Task: estimate the PET-OMat-S (machine-learned potential) result for monoclinic IrNiO4 in P2/c, #13 (remark: without LO-TO splitting).
Answer: highest phonon wavenumber at q = 0 (without LO–TO splitting) 734 cm^-1

Q: What does DFT-r2SCAN give for monoclinic Ag2Cu3In in Cm, #8 (remark: doubtful: it relaxed to a cell whose proportions differ from the given one's by over 8%; without LO-TO splitting)?
A: The highest phonon wavenumber at q = 0 (without LO–TO splitting) is 212 cm^-1.

Q: What does MACE-MPA-0 (machine-learned potential) give for HgZn2Se2Te in P3m1 (remark: without LO-TO splitting)?
A: The highest phonon wavenumber at q = 0 (without LO–TO splitting) is 206 cm^-1.

Q: What does rVV10 give for CuNb2Se6 in C2/m (remark: without LO-TO splitting)?
A: The highest phonon wavenumber at q = 0 (without LO–TO splitting) is 272 cm^-1.

Q: What does PET-MAD-S 1.6 (machine-learned potential) give for PdPtGe in I-4m2 (remark: without LO-TO splitting)?
A: The highest phonon wavenumber at q = 0 (without LO–TO splitting) is 221 cm^-1.

Task: estimate the SevenNet-0+D3(BJ) (machine-learned potential) result for Hf2TiS4Se2 in C2/m (remark: without LO-TO splitting).
Answer: highest phonon wavenumber at q = 0 (without LO–TO splitting) 335 cm^-1

Q: What does DFT-PBEsol give for tetragonal Co2PtPd in P4/mmm, #123 (remark: without LO-TO splitting)?
A: The highest phonon wavenumber at q = 0 (without LO–TO splitting) is 263 cm^-1.

Task: estimate the MACE-MPA-0 (machine-learned potential) result for trigonal Ba6NiAu in P-31c, #163 (remark: without LO-TO splitting).
Answer: highest phonon wavenumber at q = 0 (without LO–TO splitting) 105 cm^-1

Q: What does PET-OMat-S (machine-learned potential) give for tetragonal Y5Cu4Al in P4/mmm, #123 (remark: without LO-TO splitting)?
A: The highest phonon wavenumber at q = 0 (without LO–TO splitting) is 235 cm^-1.

Task: estimate the DFT-PBEsol result for rhombohedral NiTeS2 in R-3m, #166 (remark: without LO-TO splitting).
Answer: highest phonon wavenumber at q = 0 (without LO–TO splitting) 329 cm^-1

Task: estimate the PET-OMAD-S (machine-learned potential) result for Na2Ta2SeS3 in P3m1 (remark: without LO-TO splitting).
Answer: highest phonon wavenumber at q = 0 (without LO–TO splitting) 365 cm^-1

Q: What does DFT-PBEsol give for Mg8Rh2Au in C2/m (remark: without LO-TO splitting)?
A: The highest phonon wavenumber at q = 0 (without LO–TO splitting) is 324 cm^-1.

Q: What does PET-OMat-S (machine-learned potential) give for hexagonal Ca3AuIn3Ge2 in P-62m, #189 (remark: without LO-TO splitting)?
A: The highest phonon wavenumber at q = 0 (without LO–TO splitting) is 203 cm^-1.

Task: estimate the PET-MAD-S 1.6 (machine-learned potential) result for tetragonal SrSnS2F in P4/nmm, #129 (remark: without LO-TO splitting).
Answer: highest phonon wavenumber at q = 0 (without LO–TO splitting) 394 cm^-1

Task: estimate the PET-OMAD-S (machine-learned potential) result for tetragonal Hf3RuCu2 in P4/mmm, #123 (remark: without LO-TO splitting).
Answer: highest phonon wavenumber at q = 0 (without LO–TO splitting) 163 cm^-1

Q: What does PET-OMat-S (machine-learned potential) give for YCu3P2 in C2/m (remark: without LO-TO splitting)?
A: The highest phonon wavenumber at q = 0 (without LO–TO splitting) is 336 cm^-1.